Task: estimate the HSE06 hybrid DFT result for a defect pair of Hf-site Si and Hf-site Si in HfO$_{2}$ (Pca2$_{1}$) (charge -1, spin 1/2, about C1 symmetry, nucleus: O with 2 Si at 1.69 to 1.81 Å and 1 Hf at 2.53 Å, 1.69 Å from the atom with the most spin) (remark: this charge is never the stable one; the electron may be partly the host's own).
Answer: ¹⁷O isotropic hyperfine coupling constant -82.7 MHz, anisotropic ¹⁷O hyperfine coupling constant b (A∥ = a + 2b) -7.98 MHz, Voronoi spin population of the atom 0.054 electrons, s-orbital spin population in the atom's PAW sphere 0.009 electrons and PAW-sphere p spin population of the atom 0.034 electrons

Q: What does r2SCAN meta-GGA give for a defect pair of the O self-interstitial and Si-site P in alpha-quartz SiO$_{2}$ (P3$_{2}$21) (total magnetic moment 1 μB for q = 0 and 0 μB for q = -1, metastable configuration at q = -1) (remark: from an extrapolated curve; such barriers missed their lab check, and real ones can be far lower)?
A: The classical hole capture barrier at charge -1 from the configuration coordinate diagram is 0.58 eV.